First-principles data

Within unimolecular rate theory on ωB97M-V//PBE0-D3(BJ), gaseous cyclo[CH2CH2CH2CH2CH2CH2CH2CH2] (10 Pa in 100 Pa N$_2$) (remark: this method missed its lab check on main-group rates; faster routes may be missing) is found to have a lg(k$_{upper}$ / s⁻¹) at 100 °C, one-step unimolecular decomposition, sum over channels of -37.3, a lg(k$_{upper}$ / s⁻¹) at 200 °C, one-step unimolecular decomposition, sum over channels of -25.7, a lg(k$_{upper}$ / s⁻¹) at 300 °C, one-step unimolecular decomposition, sum over channels of -18.1, a lg(k$_{upper}$ / s⁻¹) at 400 °C, one-step unimolecular decomposition, sum over channels of -12.8 and a lower-limit temperature for total one-step unimolecular decomposition at 0.01 s⁻¹ of 765 °C.
Within unimolecular rate theory on ωB97M(2)//PBE0-D3(BJ), gaseous Al(hfac)Cl2 (10 Pa in 100 Pa of N2, hfac: hexafluoroacetylacetonate) (remark: the same calculation in ωB97M-V missed its lab check on main-group rates; faster routes may be missing) is found to have a lg(k$_{upper}$ / s⁻¹) at 100 °C, one-step unimolecular decomposition, sum over channels of -35.5, a lg(k$_{upper}$ / s⁻¹) at 200 °C, one-step unimolecular decomposition, sum over channels of -23.6, a lg(k$_{upper}$ / s⁻¹) at 300 °C, one-step unimolecular decomposition, sum over channels of -15.9, a lg(k$_{upper}$ / s⁻¹) at 400 °C, one-step unimolecular decomposition, sum over channels of -10.5 and a lower-limit temperature for total one-step unimolecular decomposition at 0.01 s⁻¹ of 655 °C.
gaseous MoOCl3 (10 Pa in 100 Pa N$_2$) was studied in unimolecular rate theory on ωB97M-V//PBE0-D3(BJ) (remark: this method missed its lab check on main-group rates; faster routes may be missing), where its lg(k$_{upper}$ / s⁻¹) at 100 °C, one-step unimolecular decomposition, sum over channels equals -28.1, its lg(k$_{upper}$ / s⁻¹) at 200 °C, one-step unimolecular decomposition, sum over channels equals -18.7, its lg(k$_{upper}$ / s⁻¹) at 300 °C, one-step unimolecular decomposition, sum over channels equals -13.0, its lg(k$_{upper}$ / s⁻¹) at 400 °C, one-step unimolecular decomposition, sum over channels equals -9.1 and its lower-limit temperature for total one-step unimolecular decomposition at 0.01 s⁻¹ equals 745 °C.
Within unimolecular rate theory on CCSD(T)//PBE0-D3(BJ), gaseous Ru(PF3)5 (10 Pa in 100 Pa N$_2$) (remark: the same calculation in ωB97M-V missed its lab check on main-group rates) is found to have a lg(k$_{upper}$ / s⁻¹) at 100 °C, one-step unimolecular decomposition, sum over channels of -5.6, a lg(k$_{upper}$ / s⁻¹) at 200 °C, one-step unimolecular decomposition, sum over channels of -0.3, a lg(k$_{upper}$ / s⁻¹) at 300 °C, one-step unimolecular decomposition, sum over channels of 3.2, a lg(k$_{upper}$ / s⁻¹) at 400 °C, one-step unimolecular decomposition, sum over channels of 5.6 and a lower-limit temperature for total one-step unimolecular decomposition at 0.01 s⁻¹ of 160 °C.
Within unimolecular rate theory on r2SCAN-D4//PBE0-D3(BJ), gaseous Al(acac)Cl2 (10 Pa in 100 Pa of N2, acac: acetylacetonate) (remark: the same calculation in ωB97M-V missed its lab check on main-group rates; faster routes may be missing) is found to have a lg(k$_{upper}$ / s⁻¹) at 100 °C, one-step unimolecular decomposition, sum over channels of -29.4, a lg(k$_{upper}$ / s⁻¹) at 200 °C, one-step unimolecular decomposition, sum over channels of -18.7, a lg(k$_{upper}$ / s⁻¹) at 300 °C, one-step unimolecular decomposition, sum over channels of -11.7, a lg(k$_{upper}$ / s⁻¹) at 400 °C, one-step unimolecular decomposition, sum over channels of -6.9 and a lower-limit temperature for total one-step unimolecular decomposition at 0.01 s⁻¹ of 600 °C.
gaseous CH2CHC(O)CHCHCCH (10 Pa in 100 Pa N$_2$) was studied in unimolecular rate theory on ωB97M(2)//PBE0-D3(BJ) (remark: the same calculation in ωB97M-V missed its lab check on main-group rates; faster routes may be missing), where its lg(k$_{upper}$ / s⁻¹) at 100 °C, one-step unimolecular decomposition, sum over channels equals -31.9, its lg(k$_{upper}$ / s⁻¹) at 200 °C, one-step unimolecular decomposition, sum over channels equals -20.9, its lg(k$_{upper}$ / s⁻¹) at 300 °C, one-step unimolecular decomposition, sum over channels equals -13.7, its lg(k$_{upper}$ / s⁻¹) at 400 °C, one-step unimolecular decomposition, sum over channels equals -8.7 and its lower-limit temperature for total one-step unimolecular decomposition at 0.01 s⁻¹ equals 600 °C.
gaseous Mo(C6H6)(CO)3 (10 Pa in 100 Pa of N2) was studied in unimolecular rate theory on ωB97M-V//PBE0-D3(BJ) (remark: this method missed its lab check on main-group rates), where its lg(k$_{upper}$ / s⁻¹) at 100 °C, one-step unimolecular decomposition, sum over channels equals -9.9, its lg(k$_{upper}$ / s⁻¹) at 200 °C, one-step unimolecular decomposition, sum over channels equals -3.9, its lg(k$_{upper}$ / s⁻¹) at 300 °C, one-step unimolecular decomposition, sum over channels equals 0.0, its lg(k$_{upper}$ / s⁻¹) at 400 °C, one-step unimolecular decomposition, sum over channels equals 2.7 and its lower-limit temperature for total one-step unimolecular decomposition at 0.01 s⁻¹ equals 245 °C.
Within unimolecular rate theory on CCSD(T)//PBE0-D3(BJ), gaseous CH3N(CH3)CH2C(CH3)O (10 Pa in 100 Pa N$_2$) (remark: the same calculation in ωB97M-V missed its lab check on main-group rates; faster routes may be missing) is found to have a lg(k$_{upper}$ / s⁻¹) at 100 °C, one-step unimolecular decomposition, sum over channels of -22.3, a lg(k$_{upper}$ / s⁻¹) at 200 °C, one-step unimolecular decomposition, sum over channels of -13.3, a lg(k$_{upper}$ / s⁻¹) at 300 °C, one-step unimolecular decomposition, sum over channels of -7.4, a lg(k$_{upper}$ / s⁻¹) at 400 °C, one-step unimolecular decomposition, sum over channels of -3.3 and a lower-limit temperature for total one-step unimolecular decomposition at 0.01 s⁻¹ of 440 °C.
gaseous WOBr2 (10 Pa in 100 Pa N$_2$) was studied in unimolecular rate theory on r2SCAN-D4//PBE0-D3(BJ) (remark: the same calculation in ωB97M-V missed its lab check on main-group rates; a ground state's spin is unsure), where its lg(k$_{upper}$ / s⁻¹) at 100 °C, one-step unimolecular decomposition, sum over channels equals -41.0, its lg(k$_{upper}$ / s⁻¹) at 200 °C, one-step unimolecular decomposition, sum over channels equals -29.7, its lg(k$_{upper}$ / s⁻¹) at 300 °C, one-step unimolecular decomposition, sum over channels equals -22.4 and its lg(k$_{upper}$ / s⁻¹) at 400 °C, one-step unimolecular decomposition, sum over channels equals -17.3.
Within unimolecular rate theory on ωB97M-V//PBE0-D3(BJ), gaseous RuOF (10 Pa in 100 Pa N$_2$) (remark: this method missed its lab check on main-group rates; the fastest channel needs a change of spin, so may be far slower; a ground state's spin is unsure; spin-orbit coupling is treated only roughly) is found to have a lg(k$_{upper}$ / s⁻¹) at 100 °C, one-step unimolecular decomposition, sum over channels of -55.2, a lg(k$_{upper}$ / s⁻¹) at 200 °C, one-step unimolecular decomposition, sum over channels of -41.5, a lg(k$_{upper}$ / s⁻¹) at 300 °C, one-step unimolecular decomposition, sum over channels of -32.6 and a lg(k$_{upper}$ / s⁻¹) at 400 °C, one-step unimolecular decomposition, sum over channels of -26.4.
gaseous RhF6 (10 Pa in 100 Pa N$_2$) was studied in unimolecular rate theory on ωB97M(2)//PBE0-D3(BJ) (remark: the same calculation in ωB97M-V missed its lab check on main-group rates; faster routes may be missing), where its lg(k$_{upper}$ / s⁻¹) at 100 °C, one-step unimolecular decomposition, sum over channels equals -9.1, its lg(k$_{upper}$ / s⁻¹) at 200 °C, one-step unimolecular decomposition, sum over channels equals -4.0, its lg(k$_{upper}$ / s⁻¹) at 300 °C, one-step unimolecular decomposition, sum over channels equals -0.9, its lg(k$_{upper}$ / s⁻¹) at 400 °C, one-step unimolecular decomposition, sum over channels equals 1.1 and its lower-limit temperature for total one-step unimolecular decomposition at 0.01 s⁻¹ equals 260 °C.
gaseous MoO2Br (10 Pa in 100 Pa N$_2$) was studied in unimolecular rate theory on ωB97M(2)//PBE0-D3(BJ) (remark: the same calculation in ωB97M-V missed its lab check on main-group rates), where its lg(k$_{upper}$ / s⁻¹) at 100 °C, one-step unimolecular decomposition, sum over channels equals -41.0, its lg(k$_{upper}$ / s⁻¹) at 200 °C, one-step unimolecular decomposition, sum over channels equals -29.7, its lg(k$_{upper}$ / s⁻¹) at 300 °C, one-step unimolecular decomposition, sum over channels equals -22.4 and its lg(k$_{upper}$ / s⁻¹) at 400 °C, one-step unimolecular decomposition, sum over channels equals -17.4.
gaseous IrI3 (10 Pa in 100 Pa N$_2$) was studied in unimolecular rate theory on ωB97M(2)//PBE0-D3(BJ) (remark: the same calculation in ωB97M-V missed its lab check on main-group rates; a ground state's spin is unsure; spin-orbit coupling is treated only roughly), where its lg(k$_{upper}$ / s⁻¹) at 100 °C, one-step unimolecular decomposition, sum over channels equals -11.7, its lg(k$_{upper}$ / s⁻¹) at 200 °C, one-step unimolecular decomposition, sum over channels equals -6.9, its lg(k$_{upper}$ / s⁻¹) at 300 °C, one-step unimolecular decomposition, sum over channels equals -3.8, its lg(k$_{upper}$ / s⁻¹) at 400 °C, one-step unimolecular decomposition, sum over channels equals -1.7 and its lower-limit temperature for total one-step unimolecular decomposition at 0.01 s⁻¹ equals 385 °C.
gaseous cyclo[C(CHCH3)CHCHCHCH] (10 Pa in 100 Pa of N2) was studied in unimolecular rate theory on ωB97M-V//PBE0-D3(BJ) (remark: this method missed its lab check on main-group rates; faster routes may be missing), where its lg(k$_{upper}$ / s⁻¹) at 100 °C, one-step unimolecular decomposition, sum over channels equals -29.6, its lg(k$_{upper}$ / s⁻¹) at 200 °C, one-step unimolecular decomposition, sum over channels equals -19.8, its lg(k$_{upper}$ / s⁻¹) at 300 °C, one-step unimolecular decomposition, sum over channels equals -13.4, its lg(k$_{upper}$ / s⁻¹) at 400 °C, one-step unimolecular decomposition, sum over channels equals -8.9 and its lower-limit temperature for total one-step unimolecular decomposition at 0.01 s⁻¹ equals 645 °C.
gaseous Ni(Me-amd)2 (10 Pa in 100 Pa of N2, Me-amd: N,N'-dimethylacetamidinate) was studied in unimolecular rate theory on CCSD(T)//PBE0-D3(BJ) (remark: the same calculation in ωB97M-V missed its lab check on main-group rates; the fastest channel needs a change of spin, so may be far slower), where its lg(k$_{upper}$ / s⁻¹) at 100 °C, one-step unimolecular decomposition, sum over channels equals -15.6, its lg(k$_{upper}$ / s⁻¹) at 200 °C, one-step unimolecular decomposition, sum over channels equals -9.3, its lg(k$_{upper}$ / s⁻¹) at 300 °C, one-step unimolecular decomposition, sum over channels equals -5.1, its lg(k$_{upper}$ / s⁻¹) at 400 °C, one-step unimolecular decomposition, sum over channels equals -1.8 and its lower-limit temperature for total one-step unimolecular decomposition at 0.01 s⁻¹ equals 390 °C.
Within unimolecular rate theory on CCSD(T)//PBE0-D3(BJ), gaseous POF3 (10 Pa in 100 Pa N$_2$) (remark: the same calculation in ωB97M-V missed its lab check on main-group rates; the fastest channel needs a change of spin, so may be far slower) is found to have a lg(k$_{upper}$ / s⁻¹) at 100 °C, one-step unimolecular decomposition, sum over channels of -58.6, a lg(k$_{upper}$ / s⁻¹) at 200 °C, one-step unimolecular decomposition, sum over channels of -42.9, a lg(k$_{upper}$ / s⁻¹) at 300 °C, one-step unimolecular decomposition, sum over channels of -32.8 and a lg(k$_{upper}$ / s⁻¹) at 400 °C, one-step unimolecular decomposition, sum over channels of -25.8.